Computed values

Within hybrid DFT (HSE06), an atomically thin sheet of Ge₂SbScSe₅ (in-plane εxx = εyy = +2%) is found to have a theoretical smallest direct gap of 0.937 eV.

monoclinic Cd₄S₂SeTe (Cm, no. 8) ([010] axis strained uniaxially by +1.5%) was studied in HSE06@PBE, where its theoretical smallest direct gap equals 1.293 eV.

Within PBE+D3(BJ), hexagonal Rb₃Cl₂Br (P6̄m2, no. 187) is found to have an elastic constant C33 of 34.33 GPa and an elastic constant C44 of 9.78 GPa.

Within DFT (r2SCAN), ScGa2AlS6 (R3) is found to have a hole mass (harmonic mean over directions) of 0.873 m_e.

tetragonal AuAg₉In₂ (P4/mmm, no. 123) ((100) biaxial strain, ε = -2.4%) was studied in DFT-PBEsol, where its theoretical band gap equals 0.00 eV.

Within EAM (force field), Pd (Fm-3m) is found to have a shear modulus (Hill average) of 49.37 GPa, a Young's modulus (Hill average) of 136.6 GPa, an elastic constant C11 of 232.8 GPa, an elastic constant C12 of 175.7 GPa and an elastic constant C44 of 71.29 GPa. As measured, it has a shear modulus of 43 GPa (polycrystal, 298 K, coarse-grained, ultrasonic), a Young's modulus of 121 GPa (isotropic mean value), a C11 of 226.1 GPa (single crystal, 300 K), a C12 of 176.1 GPa (0 K, adiabatic) and a C44 of 71.37 GPa (single crystal, 293 K, ultrasonic).

WO3 (Pm-3m) (+0.8% biaxial strain in the (110) plane) was studied in PBE+rVV10L, where its lowest optical phonon at the zone centre (negative if imaginary) equals -307.4 cm⁻¹.

monoclinic Hf₂TiTaO₈ (P2, no. 3) was studied in DFT-PBEsol, where its mean distance from the Ta site to its 6 nearest neighbours equals 1.995 Å.

Within PET-OMat-S (machine-learned potential), orthorhombic InGa₂P₂Sb (Imm2, no. 44) is found to have a shear modulus (Hill average) of 30.14 GPa, a Young's modulus (Hill average) of 76.78 GPa, a Poisson's ratio (Hill average) of 0.274, a Vickers hardness (empirical estimate) of 4.551 GPa, a longitudinal speed of sound in a polycrystal of 4.500 km/s and a transverse speed of sound in a polycrystal of 2.511 km/s.

cubic Ba₂AgSb (Fm3̄m, no. 225) was studied in DFT-PBE, where its lowest optical phonon at the zone centre (negative if imaginary) equals 55.97 cm⁻¹.

Within PET-OMat-S (machine-learned potential), trigonal MgCd₂ZnS₄ (P3m1, no. 156) ([11̄00] axis strained uniaxially by +2%) is found to have an energy relative to the unstrained cell of 1.627 meV/atom and a uniaxial stress, positive in tension of 1.092 GPa.

Zr2TiN3 (P-3m1) was studied in DFT (r2SCAN), where its density of states within about 0.2 eV of the Fermi level equals 0.342 states/eV per atom.

monoclinic WMo₂ (C2/m, no. 12) ((001) biaxial strain, ε = +2%) was studied in WC, where its theoretical band gap equals 0.00 eV.

Within DFT-PBE, tetragonal NiIn₂ (I4/mcm, no. 140) (remark: doubtful) is found to have a density of states within about 0.2 eV of the Fermi level of 0.461 states/eV per atom.

Within DFT-PBEsol, hexagonal Na₂Be₃S₄ (P6̄m2, no. 187) ((0001) biaxial strain, ε = +1.2%) (remark: without LO-TO splitting) is found to have a top optical phonon of 705 cm-1.

Within revPBE, trigonal Ti₈Mo₄CN₃ (P3̄m1, no. 164) (8 GPa) is found to have a density of states within about 0.4 eV of the Fermi level of 0.852 states/eV per atom.